{"compound": "zircon-type VGdO₄", "method": "r²SCANh", "computed direct band gap [eV]": 4.29}
{"compound": "monoclinic SbTeI", "space_group": "C2/m", "system": "geometry: r2SCAN-rVV10", "method": "LAK", "computed direct band gap [eV]": 1.40}